## Rh₅NiAl₄ [P4/mmm], V_Rh⁰ (site 1 of 3), 40-atom cell, from the pure elements
GGA-PBEsol results
energy of formation: 2.5 eV